First-principles data

Compound, Space group, System, Theory, Result
cubic Co7Ti4Ge6, No. 229, -, r²SCAN+rVV10+SOC, mean density of states in a window of roughly ±0.4 eV centred on E_F 0.733 states/eV per atom
PdSe2, Pa-3, "Mo substituting for Pd, 1 in 8", AM05, mean density of states in a window of roughly ±0.4 eV centred on E_F 0.580 states/eV per atom
orthorhombic Cd6S5Se, No. 47, "V_Cd⁰ (site 3 of 4), 24-atom supercell", PBEsol, mean density of states in a window of roughly ±0.4 eV centred on E_F 0.488 states/eV per atom
KRhF6, R-3, "(11-20) surface, 11.2 Å film", HSE12s, calculated band gap E_g 2.2 eV